Computed values

| formula | symmetry | case | method | remark | result |
|---|---|---|---|---|---|
| 4H-CSi | - | C-on-Si antisite complexed with a Mg substitutional on Si, both on k sites of Si, spin moment 1 μB in charge state -1 and 0 μB in charge state -2 | DD-r2SCAN | such values missed their lab check | photon energy of vertical emission on electron capture at charge -1, if radiative 1.33 eV; Franck-Condon photoionization energy for electron release from charge -2 2.23 eV; vertical transition energy for radiative hole capture, initial charge state -2 1.27 eV; vertical photoionisation energy for hole release from charge state -1 2.17 eV |
| As_Ga substitutional defect near the Al2O3/In0.5Ga0.5As(110) interface | - | 9.1 Å from interface 2 on the In0.5Ga0.5As side, lower In0.5Ga0.5As (110) abutting Al2O3, 4×As coordination | TASK | one site in one model; shallow levels aren't counted | thermodynamically stable charge state for E_F at the In0.5Ga0.5As valence band maximum 2 e; stable charge state for the Fermi level at the In0.5Ga0.5As conduction band minimum 0.00 e |
| GaSb | F-43m | recoiling Ga atom, bonded to 4 Sb, 144-atom cell at 0 K, kicked along [0.27 -0.77 1], 48° from pointing at a bonded neighbour, on a line that passes 1.1 Å from the Ga atom 4.2 Å ahead, one trajectory after a recoil of 7.57 eV | PBEsol on r2SCAN geometries | not checked against measurements | stored defect energy after relaxation 3.18 eV |
| sapphire (Al2O3) | - | Ca substitutional on Al complexed with a N substitutional on O, charge +1, spin 1/2, about C1 symmetry, nucleus: Al with 4 O at 1.75 to 2.13 Å and 1 N at 1.88 Å, 1.88 Å from the atom with the most spin | HSE06 | this charge is never the stable one | ²⁷Al C_Q 8.79 MHz; η 0.80; atomic spin population (Voronoi partitioning) -0.002 electrons; atomic s spin population ρ_s (PAW sphere) -0.001 electrons; d-orbital spin population in the atom's PAW sphere 0.001 electrons |